First-principles data

At the r2SCAN level, 1H-CaAlSi in No. 187 shows a resistivity ρ_a at T = 300 K of 36 μΩ·cm and an electrical resistivity along the c axis at 300 K of 110 μΩ·cm.
According to r2SCAN, orthorhombic SmPtAl in No. 62 has a resistivity ρ_a at T = 300 K of 46 μΩ·cm, an electrical resistivity along the b axis at 300 K of 42 μΩ·cm and an electrical resistivity along the c axis at 300 K of 84 μΩ·cm.
At the r2SCAN level, Zr2NiAsP in P63/mmc shows a resistivity ρ_a at T = 300 K of 46 μΩ·cm and an electrical resistivity along the c axis at 300 K of 39 μΩ·cm.
According to r2SCAN, YCuSi in P63/mmc has a resistivity ρ_a at T = 300 K of 36 μΩ·cm and an electrical resistivity along the c axis at 300 K of 93 μΩ·cm.
At the r2SCAN level, trigonal La₃Te₂S in No. 164 shows a resistivity ρ_a at T = 300 K of 49 μΩ·cm and an electrical resistivity along the c axis at 300 K of 37 μΩ·cm.
At the r2SCAN level, tetragonal HfZn₂Sn in No. 123 shows a resistivity ρ_a at T = 300 K of 11 μΩ·cm and an electrical resistivity along the c axis at 300 K of 12 μΩ·cm.
According to r2SCAN, tetragonal Sc₂Ni₂In in No. 127 has a resistivity ρ_a at T = 300 K of 45 μΩ·cm and an electrical resistivity along the c axis at 300 K of 18 μΩ·cm.
According to PBEsol, hexagonal Zr₂Fe₃Ge in No. 194 has a resistivity ρ_a at T = 300 K of 40 μΩ·cm and an electrical resistivity along the c axis at 300 K of 24 μΩ·cm.